Calculated properties

At the LAK on r²SCAN geometries level, a Zn atom (bonded to 5 O; to 4 O without the defect; 3.11 Å from the defect) at interstitial H (charge -1; as a hydroxyl; nearest metals Ga at 2.4 Å, In at 2.6 Å, Zn at 2.7 Å, In at 2.7 Å and In at 2.9 Å) in In-Ga-Zn oxide (amorphous, 3:1:2 metal atomic ratio) (remark: such values missed their lab check; a learned potential made the glass; metals trap two of the electrons, and in HSE06 such forms are almost never as stable as charge +1; includes a lasting rearrangement of the glass) shows a ⁶⁷Zn quadrupole coupling constant (C_Q) of 23.3 MHz.